Simulation summary

Compound	Space group	Method	Result
CsKAgSb	Ama2	PET-OMAD-S (machine-learned potential)	G_VRH 8.75 GPa; VRH Young's modulus 22.13 GPa; highest zone-center phonon frequency of the computed cell 190.4 cm-1; Poisson's ratio (Voigt–Reuss–Hill average) 0.264; polycrystalline P-wave velocity 2.459 km/s; polycrystalline shear wave velocity 1.393 km/s
Ge₃N₂O₃	Cmcm	DFT (PBEsol)	G_VRH 92.25 GPa; VRH Young's modulus 237.2 GPa; Poisson's ratio (Voigt–Reuss–Hill average) 0.286; polycrystalline P-wave velocity 7.357 km/s; polycrystalline shear wave velocity 4.029 km/s
K₃Sc₃TeSe₅	Cm	PET-OMat-S (machine-learned potential)	G_VRH 23.36 GPa; VRH Young's modulus 58.04 GPa; highest zone-center phonon frequency of the computed cell 262.2 cm-1; mixing energy relative to KScSe₂ and KScTe₂ in the R-3m structure 8.886 meV atom⁻¹; Poisson's ratio (Voigt–Reuss–Hill average) 0.242; polycrystalline P-wave velocity 4.214 km/s
CuIn₂AsTe₂	I-4m2	vdW-DF2	G_VRH 16.22 GPa; VRH Young's modulus 41.93 GPa; second-order elastic constant C11 57.66 GPa; second-order elastic constant C12 16.71 GPa; second-order elastic constant C13 26.66 GPa; second-order elastic constant C33 48.07 GPa
GaAl₂As₃	P31m	PET-MAD-S 1.6 (machine-learned potential)	G_VRH 39.66 GPa; VRH Young's modulus 99.58 GPa; second-order elastic constant C11 126.7 GPa; second-order elastic constant C12 45.39 GPa; second-order elastic constant C13 30.00 GPa; second-order elastic constant C33 146.6 GPa
GaAlB₂N₄	R3m	MACE-MPA-0 (machine-learned potential)	G_VRH 123.7 GPa; VRH Young's modulus 319.2 GPa; second-order elastic constant C11 426.4 GPa; second-order elastic constant C12 187.0 GPa; second-order elastic constant C13 114.4 GPa; second-order elastic constant C33 603.0 GPa
CuAu-ordered CuInS2	P-4m2	DFT (LDA)	G_VRH 28.35 GPa; VRH Young's modulus 76.47 GPa; second-order elastic constant C11 135.3 GPa; second-order elastic constant C12 46.53 GPa; second-order elastic constant C13 72.09 GPa; second-order elastic constant C33 107.2 GPa
HgMg3SeTe3	Amm2	MACE-MPA-0 (machine-learned potential)	G_VRH 13.48 GPa; VRH Young's modulus 36.06 GPa; highest zone-center phonon frequency of the computed cell 250.3 cm-1; Poisson's ratio (Voigt–Reuss–Hill average) 0.338; polycrystalline P-wave velocity 3.453 km/s; polycrystalline shear wave velocity 1.710 km/s